Simulation summary

Ca4Cd3Ag [Im-3m] was studied in PET-OMat-S (machine-learned potential), where its transverse speed of sound in a polycrystal equals 1.865 km/s and its elastic Debye temperature equals 204.0 K.

Within MACE-MPA-0 (machine-learned potential), W$_4$MnCr$_7$Ge$_2$Si$_2$ [Fmm2, No. 42] is found to have a transverse speed of sound in a polycrystal of 2.754 km/s and an elastic Debye temperature of 387.8 K.

Cd$_4$ZnSe$_2$S$_3$ [P1, No. 1] was studied in PET-OMat-S (machine-learned potential), where its transverse speed of sound in a polycrystal equals 1.983 km/s and its elastic Debye temperature equals 223.0 K.

HfNb2Ir9 [P-3m1] was studied in SevenNet-0 (machine-learned potential), where its transverse speed of sound in a polycrystal equals 1.787 km/s and its elastic Debye temperature equals 242.8 K.

Within PET-OMAD-S+D3(BJ) (machine-learned potential), MgZnGaPN$_4$ [Pc, No. 7] is found to have a transverse speed of sound in a polycrystal of 4.327 km/s and an elastic Debye temperature of 654.1 K.

Within HSE06 hybrid DFT, Hf$_2$ZrAuN [P4/mmm, No. 123] is found to have a transverse speed of sound in a polycrystal of 2.796 km/s and an elastic Debye temperature of 359.4 K.

Within DFT (PBEsol), Cd2SnO4 [C2/m] is found to have a transverse speed of sound in a polycrystal of 2.099 km/s and an elastic Debye temperature of 295.1 K.

Within PET-OMAD-S (machine-learned potential), Ca$_3$PBr$_2$Cl [P4/mmm, No. 123] is found to have a transverse speed of sound in a polycrystal of 2.969 km/s and an elastic Debye temperature of 325.6 K.

ScNi$_2$Pt$_2$Au [Imm2, No. 44] was studied in DFT (PBEsol), where its transverse speed of sound in a polycrystal equals 2.447 km/s and its elastic Debye temperature equals 332.9 K.

Mg3LuSc2N3O3 [C2/m] was studied in SevenNet-l3i5 (machine-learned potential), where its transverse speed of sound in a polycrystal equals 4.629 km/s and its elastic Debye temperature equals 682.2 K.

Ca$_2$CdPAs [Cmc2$_1$, No. 36] was studied in DFT (PBEsol), where its transverse speed of sound in a polycrystal equals 2.762 km/s and its elastic Debye temperature equals 316.5 K.

Within PET-OMat-S+D3(BJ) (machine-learned potential), CsRbAg$_2$S$_6$ [C2, No. 5] is found to have a transverse speed of sound in a polycrystal of 1.316 km/s and an elastic Debye temperature of 147.5 K.